amorphous Na2Si2O5, reaction Na-O + H2 → Na-H + H-O of one molecule with one Na-O bond, at one 2.34 Å bond picked for a low transition state and for a low product, with the attacked Na bonded to 4 O, and the leaving O to 1 Si and 3 Na at angles of 101°, 104° and 135° to the bond, in the product
functional: r2SCAN+rVV10
remark: a learned potential made the glass; other bonds change too; the attacked bond doesn't fully break
partial charge of the attacked sodium from Bader analysis: 0.88 e
Bader charge on the leaving O atom: -1.51 e
Bader charge of the molecule-derived attacking H: -0.78 e
Bader charge of the transferred hydrogen: 0.65 e

2H-aluminum nitride, Cr substituting for Al (Cr_Al), charge -1, spin 2, about C3v symmetry, nucleus: N with 3 Al at 1.83 to 1.85 Å and 1 Cr at 2.07 Å, 2.07 Å from the atom with the most spin, mean of 3 alike
functional: HSE06
¹⁴N isotropic hyperfine coupling constant: -0.48 MHz
nitrogen-14 anisotropic hyperfine parameter (A∥ − a)/2: -0.37 MHz
¹⁴N NQCC: 0.42 MHz
η_EFG: 0.27
spin density integrated over the atom's Voronoi cell: 0.053 electrons
s contribution to the site's PAW-sphere spin magnetisation: -0.001 electrons

amorphous 1:2:1 indium-gallium-zinc oxide, Zn atom (neighbours O at 2.04, 2.04, 2.04 and 2.39 Å; H at 1.64 Å; nearest metal Ga at 2.92 Å; 1.64 Å from the defect) at an O vacancy holding one H (charge -1; as H on metal; the missing O was bonded to 1 In, 1 Ga and 1 Zn; nearest metals Ga at 1.6 Å, Zn at 1.7 Å, In at 2.5 Å, Zn at 3.2 Å and Ga at 3.2 Å)
functional: r2SCAN
remark: not checked against measurements; a learned potential made the glass; metals trap two of the electrons, and in HSE06 such forms are almost never as stable as charge +1; without the cell's charged background, about 0.2 eV higher per unit of positive charge; with the core hole its sign may differ
initial-state Zn 1s core-level binding energy shift relative to the Zn average in the defect-free film: 0.58 eV
initial-state Zn 1s core-level shift (CLS) from the same atom's binding energy in the pristine structure: -0.14 eV

α-aluminum oxide (R-3c, no. 167), Zn–Si complex (Zn_Al–Si_Al), charge +1, C1 symmetry, atom: the defect's Si, with 6 O as neighbours
functional: RPBE at r2SCAN's lattice
highest local vibrational mode (LVM) frequency with only this atom allowed to move: 540 cm⁻¹

bare TiO2(110) in the rutile structure, ordered monolayer of the alcohol C12H26O (R-OH → RO* + H*, R = dodecyl, H* on a surface anion), molecular coverage 2.61 nm⁻², 1 per periodic cell
functional: rev-vdW-DF2
remark: sensitive to the slab's thickness
number of tail bonds in the gauche conformation: 0 per cell
average number of molecule–surface bonds: 1 per molecule
O–Ti adsorption bond length (O of the molecule, Ti of the surface): 1.83 Å

4H-silicon carbide, Re substituting for Si (Re_Si), 4H polytype, charge 0, spin 1/2, on the hexagonal site of Si, about Cs symmetry, nucleus: Si with 4 C at 1.88 to 1.90 Å, 3.12 Å from the atom with the most spin, mean of 2 alike
functional: DD-PBE0 on HSE06 geometries
remark: a mean over unlike nuclei or directions
spin density integrated over the atom's Voronoi cell: 0.007 electrons

amorphous In-Ga oxide (In:Ga = 2:1), Ga atom (bonded to 4 O; to 5 O without the defect; 3.93 Å from the defect) at an O vacancy (charge +2; the missing O was bonded to 2 In and 1 Ga; nearest metals Ga at 1.9 Å, In at 2.5 Å, In at 2.8 Å, In at 3.2 Å and In at 3.6 Å)
functional: r2SCAN
remark: such values missed their lab check; a learned potential made the glass; includes a lasting rearrangement of the glass
⁷¹Ga C_Q: -14.0 MHz
quadrupolar asymmetry: 0.54

B1 magnesia, Na–N complex (Na_Mg–N_O), charge +3, spin 1/2, about C1 symmetry, nucleus: O with 1 N at 1.37 Å and 6 Mg at 2.18 to 2.47 Å, 1.37 Å from the atom with the most spin
functional: DD-PBE0 on HSE06 geometries
isotropic ¹⁷O HFCC: -19.5 MHz
anisotropic ¹⁷O hyperfine coupling constant b (A∥ = a + 2b): -28.4 MHz
CQ(¹⁷O): -12.9 MHz
spin density integrated over the atom's Voronoi cell: 0.145 electrons

B4 MgO with 8 Zn_Mg per 16 f.u., single quasi-random supercell, zero stress
functional: HSE06 on r2SCAN+rVV10 geometries
remark: not checked against measurements; the wurtzite cell's phonons weren't tested
total energy referenced to the rock-salt polymorph: -41.0 meV per formula unit

cubic gallium(III) arsenide, Sn–N complex (Sn_Ga–N_As), lowest-energy configuration for each charge state
functional: DD-r2SCAN
remark: the pair may not be bound
donor level (+1/0) above Ev: 0.96 eV
∂(ε(+1/0) − E_VBM)/∂P: 19 meV/GPa
d(EC − ET)/dp, +1/0 level: 94 meV/GPa

hafnium mononitride (Fm-3m, no. 225), vacancy-mediated Be diffusion, substitutional on the Hf site, paired with V_Hf
functional: PBEsol on r2SCAN geometries
remark: not checked against measurements; activation energies built on it missed their lab check
migration barrier in all three dimensions: 3.53 eV
maximum saddle-point energy of the dopant-moving jumps, with the lowest dopant–vacancy pair as zero: 0.65 eV

the reaction Mo((CH3)3CN)2(N(CH3)2)2* → Mo((CH3)3CN)(N(CH3)2)2* + (CH3)3CN* on Mo(321) precovered with 9.0 NH per nm², 1.67 nm² cell
functional: r2SCAN+rVV10//rev-vdW-DF2
remark: the same calculation in rev-vdW-DF2 missed its lab check on clean surfaces' barriers; the layer rearranges into a higher form than its reference, and a lower one may exist; it may split as it lands; the barrier may be far too high, as the path may not begin at the reactant's lowest pose; the search may have missed a lower arrangement of the layer; DFT didn't follow the whole path
activation energy from the adsorbed reactant: 2.47 eV

near-interface interstitial H atom in the Al2SiO5-on-GaN(0001) stack, 2.5 Å into the amorphous Al2SiO5 from interface 1, the Ga face, (0001), of GaN against Al2SiO5, bonded to 1 O at charge +1, bonded to 1 Al + 1 Si at charge -1, Fermi level at the VBM of GaN, against H2 molecules
functional: HISS
remark: one site in one model; not checked against measurements
E_form(q = +1): -3.05 eV
E_form(q = 0): 2.64 eV

bare GaP(110), etch step COF2(g) → COF (on 1 P) + F (on 1 Ga) (COF2 breaking its C-F bond), 1.25 nm² cell
functional: r2SCAN+rVV10
remark: the saddle covers only a later part of the step
transition-state Bader charge of the reacting Ga atom: 1.00 e
transition-state Bader charge of the reacting P atom: -0.35 e
transition-state Bader charge of the reacting C atom: 1.58 e
transition-state Bader charge of the reacting F atom: -0.65 e

interstitial carbon close to the interface of nitridated SiO2 on the polar faces of 4H-SiC, 1.8 Å into the amorphous SiO2 from interface 1, the Si face, (0001), of 4H-SiC against nitrided SiO2, bonded to 1 C + 1 H at charge +2, bonded to 1 C + 2 Si at charge -2
functional: HSE06
remark: one site in one model
net spin moment of the cell at charge -1: 1 μ_B
d_min of the C atom (bond to C, q = -1): 1.352 Å
IAO charge on the carbon atom (q = -1): -0.55 e
maximum on-site spin moment from Hirshfeld partitioning, on Si, charge state -1: 0.58 μ_B

short-circuited capacitor of monoclinic P21/c ZrO2 (001) between O-terminated RuO2(100) electrodes, 8 cation planes thick, clamped to the polar phase's lattice, twofold axis a along the polar phase's long axis, rutile RuO2 strained to fit the film, abrupt single-domain model
functional: PBEsol on r2SCAN+rVV10 geometries
remark: the same calculation in HSE06 missed its lab check; an electrode reconstructed
mean of the top- and bottom-electrode barrier heights for electrons: 2.15 eV
valence band offset to the electrode Fermi level, averaged over both interfaces: 1.50 eV

bare Pt(111), ordered monolayer of the phosphonic acid C10H6F17O3P (R-PO(OH)2 → RPO3* + H2, R = 1H,1H,2H,2H-perfluorodecyl)
functional: rev-vdW-DF2
remark: not checked against measurements; a small difference, which magnifies errors
ΔE per added molecule (2.50 → 3.00 molecules/nm², ΔE < 0 favorable): -0.7 eV
ΔE per added molecule (3.00 → 3.75 molecules/nm², ΔE < 0 favorable): -0.3 eV

monoclinic gallium(III) oxide, vacancy–Ca complex (v_O–Ca_Ga), O site with 3 Ga neighbours at a mean 1.91 Å and Ga site with 6 O neighbours at a mean 2.00 Å, magnetic moment 0 μ_B at q = +1 and 1 μ_B at q = 0
functional: r2SCAN
remark: one charge is never the lowest (negative U); one vibration describes it poorly; from an extrapolated curve; such barriers missed their lab check, and real ones can be far lower
classical barrier for electron capture at charge state +1 (configuration-coordinate diagram): 0.55 eV
Marcus-theory energy barrier to electron capture, initial charge +1: 0.34 eV

dititanium nitride (P4_2/mnm, no. 136), Pd substituting for Ti (Pd_Ti), chemical potentials bounded by the elemental phases or spontaneous vacancy formation, competing compounds not considered
functional: r2SCAN
remark: not checked against measurements
solution energy of Pd under Ti-rich conditions, relative to bulk Pd: 2.85 eV
solution energy of Pd under N-rich conditions, relative to bulk Pd: 0.64 eV

triethylgallium on clean palladium (111), coverage 0.95 per nm², reacted: split into GaC2H5 (on Pd) and 2 × C2H5 (on Pd), 2 Ga-C bonds opened
functional: r2SCAN+rVV10
remark: this method missed its lab check; other products may be lower
energy change on reactive adsorption of the gas-phase molecule (negative if exothermic): -3.62 eV

aqueous reaction with reactants HF and Zn(OH)(SeH)(H2O)2 and products ZnF(OH)(H2O)2 and SeH2, pure water as a continuum only, non-dissociated solutes at 1 mol/L
functional: PBE0-D3(BJ)/SMD//B3LYP-D4
remark: checked against only a few measurements; the continuum hydrates HF too weakly
reaction Gibbs energy ΔrG at 25 °C: 18.1 kJ/mol

product complex of the gas-phase abstraction Ni(tmeda)Cl2 + F → Ni(CH3N(CH2)CH2CH2N(CH3)CH3)Cl2 + HF, doublet; tmeda: tetramethylethylenediamine
functional: ωB97X-D3(BJ)
remark: spin-contaminated
entropy change from the isolated reactants at 298 K and 1 bar: -115.3 J/(mol K)
Σq_Hirshfeld (atoms of reactant 1): 0.25 e
summed atomic spin populations Σρ_spin of the reactant 1 fragment: 1.00

unfunctionalized ZrN(100), ordered monolayer of the amine C12H27N (R-NH2 → RNH2*, R = dodecyl), molecular coverage 3.82 nm⁻², 2 per periodic cell
functional: rev-vdW-DF2
remark: this kind of calculation missed its lab check; such changes were mostly too negative; its size may be too small, as electrons can leak through the layer
ΔΦ: -1.13 eV

amorphous SiO2 with 1.4 free OH per nm², etch step (*O)2SiF2 + HF(g) → (*O)SiF3 + *OH (HF breaking the Si-O back bond, with a neighbouring group of the surface as the proton's relay; once the site has reacted with 1 HF), at the Si that starts bonded to F at 1.58, F at 1.58, O at 1.59 and O at 1.60 Å, whose 1.60 Å bond breaks, 1.45 nm² cell
functional: transition-state theory on HSE06-D3(BJ)//r2SCAN+rVV10 with a CCSD(T) cluster correction
remark: r2SCAN+rVV10 missed its lab check on barriers; in some methods the barrier is that of a needless saddle; one patch of a glass that a learned potential made; one site of one small amorphous model; other bonds change too; the surface is metastable, as it has a lower form
log10 k (k in s⁻¹, reaction from the adsorbed state, 25 °C): -12.5
log10 k (k in s⁻¹, reaction from the adsorbed state, 250 °C): -1.6